Task: estimate the MS-PBEl result for Mn substituting for Ti in TiCoSi in P-62m (11.1% Mn).
Answer: electronic density of states near the Fermi level (within about 0.4 eV) 0.603 states/eV per atom, degree of spin polarisation around EF 3.48 %, net magnetic moment of the simulation cell (spin only) 3.699 μ_B and max. atomic spin moment ms 2.943 μ_B

Q: What does DFT-LDA give for RuPtZnAl in F-43m, No. 216?
A: The electronic density of states near the Fermi level (within about 0.2 eV) is 0.300 states/eV per atom and the Fermi velocity averaged over the Fermi surface is 7.654 10⁵ m/s.

Task: estimate the HSE06 hybrid DFT result for a neutral indium antisite on the phosphorus site (In_{P}) (site 4 of 4) in In7P4As2Sb in Cm, No. 8 (supercell size: 42 atoms) (remark: doubtful: the moment doesn't fit the electron count, so bands are partly filled on this k-mesh).
Answer: calculated HOMO-LUMO energy gap ΔEHL 0.000 eV, net magnetic moment of the simulation cell (spin only) 1 μ_B and max. atomic spin moment ms 0.126 μ_B

Q: What does HSE06 hybrid DFT give for a neutral vacancy on the palladium sublattice (V_{Pd}) in Mg5Pd4In4 in P-1, No. 2 (supercell size: 26 atoms)?
A: The electronic density of states near the Fermi level (within about 0.4 eV) is 0.240 states/eV per atom.

Q: What does PET-OMat-S (machine-learned potential) give for RuPtNi2 in P4/mmm, No. 123?
A: The average volume per atom is 13 Å³ per atom.

Q: What does r2SCAN meta-GGA give for a palladium-on-indium substitution (Pd_{In}) in corundum-type In2O3 (1-in-12 replacement)?
A: The net magnetic moment of the simulation cell (spin only) is 0.960 μ_B and the max. atomic spin moment ms is 0.632 μ_B.

Q: What does HSE06 hybrid DFT give for the (11-20) face of IrRh2Pt in R-3m, No. 166 (8.1 Å thick)?
A: The WF is 4.8 eV.

Q: What does DFT (PBEsol) give for a carbon-on-oxygen substitution (C_{O}) in beta-PbO2 in P42/mnm, No. 136 (1-in-16 replacement)?
A: The substitution energy is 6.8 eV.

Q: What does optPBE-vdW give for the (10-10) surface of Zr6CuAs2 in P-62m (12.8 Å film)?
A: The WF is 3.8 eV.

Task: estimate the r2SCAN meta-GGA result for a neutral vacancy on the oxygen sublattice (V_{O}) in Zr3AlO in Cmcm, No. 63 (pure-element reservoirs, 30-atom supercell).
Answer: formation energy 6.1 eV

Q: What does PET-MAD-S 1.6 (machine-learned potential) give for ordered Mg0.5Cd0.5S in Cm, No. 8?
A: The average volume per atom is 24 Å³ per atom.

Q: What does r2SCAN meta-GGA give for a neutral Ge vacancy in Pt2Ge in I4/mmm (24-atom cell)?
A: The electronic density of states near the Fermi level (within about 0.4 eV) is 0.341 states/eV per atom.

Q: What does DFT (PBEsol) give for the (110) face of Rb4Hg2O in C2/m, No. 12 (8.2 Å thick)?
A: The WF is 1.9 eV.

Task: estimate the DD-r2SCANH result for a neutral vacancy on the chromium sublattice (V_{Cr}) in BaZnCr2O8 in R-3, No. 148 (supercell size: 36 atoms).
Answer: calculated largest gap near EF 4.303 eV, calculated HOMO-LUMO energy gap ΔEHL 4.303 eV, net magnetic moment of the simulation cell (spin only) 6 μ_B and max. atomic spin moment ms 1.563 μ_B

Q: What does HSE06 hybrid DFT give for the (001) face of WPtAu in P4/nmm, No. 129 (12.3 Å thick)?
A: The electronic density of states near the Fermi level (within about 0.2 eV) is 0.277 states/eV per atom.

Q: What does r2SCAN meta-GGA give for KNaAuAsO4 in I-4, No. 82 (remark: doubtful: the cell and its end members may not have kept one structure)?
A: The excess enthalpy over a mechanical mixture of I-42m KNa2AsO4 and I-42m KAu2AsO4 is 1.116 meV atom⁻¹.

Task: estimate the mBEEF result for the (11-20) surface of KRhSe2 in R3m (5.7 Å film) (remark: doubtful: it includes the strain energy of another functional's geometry).
Answer: E_surf 0.6 J m-2

Q: What does HSE06 hybrid DFT give for Hf substituting for Lu in NaLuRuH6 in F-43m (1 in 4) (remark: doubtful)?
A: The net magnetic moment of the simulation cell (spin only) is 0.250 μ_B and the max. atomic spin moment ms is 0.035 μ_B.

Q: What does vdW-DF3-opt2 give for NbVMoSi in Ama2 (remark: doubtful: it includes the strain energy of another functional's geometry)?
A: The ΔHf is -0.4 eV/atom.

Task: estimate the HSE06 hybrid DFT result for HfZr3Se4H8 in R3m, No. 160.
Answer: ΔHf -0.9 eV/atom

Q: What does r2SCAN-L give for a bismuth-on-tantalum substitution (Bi_{Ta}) in α-Ta2C in P-3m1, No. 164 (1-in-18 replacement) (remark: doubtful: it includes the strain energy of another functional's geometry)?
A: The substitution energy is 5.6 eV.

Q: What does r2SCAN+SOC give for the (11-20) face of TaVMoC2 in R3m, No. 160 (6.0 Å thick)?
A: The E_surf is 3.2 J m-2.

Task: estimate the DFT (PBEsol) result for Pd5Sn in R32.
Answer: bulk modulus K 188 GPa

Task: estimate the HSE06 hybrid DFT result for an arsenic-on-tellurium substitution (As_{Te}) (5-fold site) in Fr2Te3 in Cc, No. 9 (1-in-18 replacement) (remark: doubtful).
Answer: calculated largest gap near EF 0.901 eV and calculated HOMO-LUMO energy gap ΔEHL 0.901 eV

Q: What does DFT-LDA give for Ge substituting for Al in InAlPAs in I212121 (1 in 8) (remark: doubtful: it includes the strain energy of another functional's geometry)?
A: The substitution energy is 1.9 eV.

Task: estimate the HSE06 hybrid DFT result for a neutral indium antisite on the gallium site (In_{Ga}) (site 3 of 3) in InGa5P6 in P-4m2, No. 115 (supercell size: 24 atoms).
Answer: calculated largest gap near EF 2.130 eV and calculated HOMO-LUMO energy gap ΔEHL 2.130 eV

Task: estimate the B1WC result for a neutral Se vacancy (next to 3 Pb and 3 Sn) in Pb3Sn3S4Se2 in P3m1 (36-atom cell) (remark: doubtful: the cells may differ in a second way, such as a distortion that only some of them made, so their differences needn't come from the stated change).
Answer: calculated largest gap near EF 0.843 eV and calculated HOMO-LUMO energy gap ΔEHL 0.843 eV

Task: estimate the r2SCAN meta-GGA result for the (010) face of monoclinic FeAsO4 (12.2 Å thick) (remark: not the ground state).
Answer: calculated band gap Eg 1.6 eV

Task: estimate the HSE06 hybrid DFT result for Ba3SrMg2Si4O14 in Cm, No. 8.
Answer: mean Ba–neighbor distance (8 nearest neighbors) 2.793 Å and mean Sr–neighbor distance (8 nearest neighbors) 2.690 Å

Q: What does HSE06 hybrid DFT give for Rh4Co5 in I4/mmm?
A: The calculated band gap Eg is 0.0 eV.

Q: What does r2SCAN+D3(BJ)-ATM give for a radium-on-potassium substitution (Ra_{K}) (site 2 of 2) in K2NaSbCl6 in R3, No. 146 (1-in-8 replacement)?
A: The net magnetic moment of the simulation cell (spin only) is 1 μ_B and the max. atomic spin moment ms is 0.132 μ_B.

Task: estimate the r2SCAN+rVV10 result for a chromium-on-manganese substitution (Cr_{Mn}) in KMnCl3 in P-1, No. 2 (1-in-6 replacement).
Answer: net magnetic moment of the simulation cell (spin only) 1 μ_B and max. atomic spin moment ms 4.385 μ_B